We ran PBEsol ΔSCF on r2SCAN+rVV10 geometries on a surface O atom (bonded to H and Si, and to Al of the adsorbate; donating an H bond to O; 0.1 Å below the adsorbate-free surface's top heavy atom) beside intact adsorbed AlEt2Cl on SiO2(101) (α-cristobalite, single SiOH: 4.9 nm⁻²) (adsorbate coverage of 0.61 per nm²) (remark: its lab check passed, but had no case like this) and found that its O 1s BE (vs. E_vac of the adsorbate-free surface, one-point calibration to experiment) is 539.44 eV and its O 1s binding energy shift relative to the substrate peak is 1.50 eV.

When a surface O atom (bonded to 2 Zn, and to Ti of the adsorbate; 1.6 Å below the adsorbate-free surface's top heavy atom) beside reacted TiCl4 (split into Cl3Ti (on F, O and Zn) and Cl (on Zn)) on fluorinated hexagonal (wurtzite) ZnO(10-10) with a surface F density of 11.9 nm⁻² (adsorbate coverage of 0.75 per nm²) is calculated with r2SCAN ΔSCF on r2SCAN+rVV10 geometries (remark: its lab check passed, but had no case like this; the surface is metastable, as it has a lower form; other products may be lower), the O 1s BE (vs. E_vac of the adsorbate-free surface, one-point calibration to experiment) is 537.88 eV, the O 1s binding energy shift relative to the substrate peak is 0.71 eV, the initial-state contribution to the substrate-referenced oxygen 1s binding-energy shift is 0.70 eV and the core-hole screening contribution to the O 1s BE shift relative to the substrate signal is 0.01 eV.

We ran r2SCAN ΔSCF on r2SCAN+rVV10 geometries on a surface O atom (bonded to H and 2 Zr; donating an H bond to O; 0.1 Å above the adsorbate-free surface's top heavy atom) beside reacted EtOH (split into C2H5O (on Zr) and H (on O)) on bare monoclinic ZrO2(001) (coverage 0.93 per nm²) (remark: its lab check passed, but had no case like this; the surface is metastable, as it has a lower form; other products may be lower) and found that its O 1s BE (vs. E_vac of the adsorbate-free surface, one-point calibration to experiment) is 537.08 eV, its O 1s binding energy shift relative to the substrate peak is 1.40 eV, its initial-state contribution to the substrate-referenced oxygen 1s binding-energy shift is 0.36 eV and its core-hole screening contribution to the O 1s BE shift relative to the substrate signal is 1.04 eV.

We ran HSE06 ΔSCF on r2SCAN+rVV10 geometries on a surface O atom (bonded to 2 Al, and to Ni of the adsorbate; accepting an H bond from O; 0.1 Å below the adsorbate-free surface's top heavy atom) beside the adsorbed product of the step O-H* + NiCp2 → O-Ni(C5H5)* + CpH on surface-hydroxylated (0001) α-Al2O3 (areal density of bridging OH = 15.3 nm⁻²) (adsorbate coverage of 0.73 per nm²) (remark: its lab check passed, but had no case like this; the product may have lower forms) and found that its O 1s BE (vs. E_vac of the adsorbate-free surface, one-point calibration to experiment) is 532.83 eV and its O 1s binding energy shift relative to the substrate peak is -1.32 eV.

We ran HSE06 ΔSCF on r2SCAN+rVV10 geometries on a surface O atom (bonded to 2 Hf, and to Zr of the adsorbate; 0.1 Å below the adsorbate-free surface's top heavy atom; one of 2 alike) beside reacted ZrCp(NMe2)3 (turned into C11H24N3Zr (with H from the slab, on Hf and O)) on hydroxylated m-HfO2(001) slab with 7.6 bridge-bonded OH per nm² of surface (adsorbate coverage of 0.95 per nm²) (remark: its lab check passed, but had no case like this; other products may be lower) and found that its O 1s BE (vs. E_vac of the adsorbate-free surface, one-point calibration to experiment) is 534.80 eV and its O 1s binding energy shift relative to the substrate peak is -0.51 eV.

When a surface O atom (bonded to H and 2 La, and to Al of the adsorbate; 0.2 Å above the adsorbate-free surface's top heavy atom) beside the adsorbed product of the step O-H* + AlMe3 → O-AlMe2* + CH4 on hydroxylated hexagonal La2O3(0001) (10.0 OH/nm²) (adsorbate coverage of 0.83 per nm²) is calculated with PBEsol ΔSCF on r2SCAN+rVV10 geometries (remark: its lab check passed, but had no case like this; one of several forms of this termination; the surface is metastable, as it has a lower form; the product may have lower forms; a little less sure, as it converged slowly), the O 1s BE (vs. E_vac of the adsorbate-free surface, one-point calibration to experiment) is 535.41 eV.

We ran PBEsol ΔSCF on r2SCAN+rVV10 geometries on an O atom (bonded to H and C, and to Ti of the surface) of intact adsorbed BuOH on hydroxylated anatase TiO2(001), with 4.7 terminal OH per nm² (coverage 0.78 per nm²) (remark: the real surface's full reconstruction is left out) and found that its O 1s BE (vs. E_vac of the adsorbate-free surface, one-point calibration to experiment) is 539.04 eV and its O 1s binding energy shift relative to the substrate peak is 3.35 eV.